DFT results

| crystal | system | functional | remark | result |
|---|---|---|---|---|
| a-Ta2O5 with OH coverage of 4.7 nm⁻² | Ta atom (in C8H19N2Ta; bonded to 2 N, and to 2 O of the surface) of the adsorbed product of the step O-H* + O-Ta(NtBu)(NEt2)2* → (O)2Ta(NtBu)(NEt2)* + HNEt2 (earlier: Ta(NtBu)(NEt2)3 binds at O-H and loses NEt2 as HNEt2), 0.79 nm⁻² coverage | HSE06 ΔSCF on r2SCAN+rVV10 geometries | not checked against measurements; one small patch, and a learned potential made the glass; the surface is metastable, as it has a lower form; the product may have lower forms; less sure for a transition metal in a compound | core-level Ta 4f7/2 binding-energy shift (relative to Ta bonded to 4 N in gaseous Ta(NtBu)(NEt2)3) 0.16 eV |
| OH-terminated m-HfO2(-111) (terminal OH: 2.3 nm⁻², bridging OH: 2.3 nm⁻²) | O atom (bonded to N, and to Hf of the surface) of intact adsorbed Co(CO)3(NO), 0.76 nm⁻² coverage | r2SCAN ΔSCF on r2SCAN+rVV10 geometries | its lab check passed, but had no case like this; a bond of the surface opens | EB(O 1s) (adsorbate-free surface E_vac = 0, calibrated to one experimental line) 537.88 eV; O 1s CLS relative to the substrate component 2.68 eV; initial-state contribution to the O 1s core-level shift relative to the substrate peak 2.75 eV; final-state contribution to the O 1s core-level shift relative to the substrate peak -0.07 eV |
| SiO2 (amorphous, dried, strained and exposed Si, free OH: 1.4/nm²) | C atom (in C3H8N; bonded to 3 H and N) of reacted Zr(NEtMe)4 (split into C9H24N3Zr (on O and Si) and C3H8N (on Si)), 0.69 nm⁻² coverage | HSE06 ΔSCF on r2SCAN+rVV10 geometries | not checked against measurements; one small patch, and a learned potential made the glass; the surface is metastable, as it has a lower form; other products may be lower | shift in C 1s binding energy from C bonded to 3 H and N in gas-phase Zr(NEtMe)4 (mean over 4 atoms) -0.40 eV |
| amorphous Ga2O3 | O atom (bonded to 3 Ga; 2.70 Å from the defect) at an O vacancy (charge 0; the missing O was bonded to 3 Ga; nearest metals Ga at 1.6 Å, Ga at 1.8 Å, Ga at 2.1 Å, Ga at 3.1 Å and Ga at 3.3 Å) | r²SCAN | not checked against measurements; a learned potential made the glass; with the core hole its sign may differ | O 1s binding energy shift without final-state effects, relative to the O average in the defect-free film 0.41 eV; initial-state contribution to the O 1s binding energy shift, referenced to the same atom with no defect present 0.17 eV |
| GaAs(100)-(2×2), ending in As dimers with one H each | C atom (in C5H16NSi, which has no bond to the surface; bonded to 3 H and Si; C-Si 1.86 Å) of reacted SiMe3(NMe2) (turned into C5H16NSi (with H from the slab, with no bond to the surface)), 0.78 nm⁻² coverage | r2SCAN ΔSCF on r2SCAN+rVV10 geometries | its lab check passed, but had no case like this; other products may be lower | EB(C 1s) (adsorbate-free surface E_vac = 0, calibrated to one experimental line) 290.86 eV |
| amorphous multicomponent oxide with In, Ga and Zn cations in a mole ratio of 10:1:1 | O atom (bonded to 4 In; 3.50 Å from the defect) at an O vacancy (charge +2; the missing O was bonded to 3 In and 1 Zn; nearest metals In at 2.0 Å, Zn at 2.2 Å, In at 2.2 Å, In at 2.9 Å and Zn at 3.1 Å) | HSE06 on r2SCAN geometries | such values missed their lab check; a learned potential made the glass; includes a lasting rearrangement of the glass | C_Q(¹⁷O) 1.95 MHz |
| Hf(MeCp)2(CH3) adsorbed on Hf/N-terminated HfN(100) | - | rev-vdW-DF2 | this method missed its lab check | formation energy referenced to solid Hf and gas-phase CH4 and H2 9.99 eV |
| amorphous In-Ga-Zn oxide (In:Ga:Zn = 3:2:1) | O atom (bonded to 1 In, 1 Ga and 1 Zn; 3.71 Å from the defect) at interstitial H (charge -1; as a hydroxyl; nearest metals In at 2.6 Å, In at 2.6 Å, Ga at 2.7 Å, In at 2.7 Å and Ga at 3.0 Å) | r²SCAN | such values missed their lab check; a learned potential made the glass; it may ionize in a larger cell; metals trap two of the electrons, and in HSE06 such forms are almost never as stable as charge +1; the sign means little, as η is near 1 | C_Q(¹⁷O) 3.34 MHz; η (EFG) 0.99 |